According to PBEsol, Ti3Si (titanium silicide) [Pmmn] has a calculated energy band gap of 0.00 eV.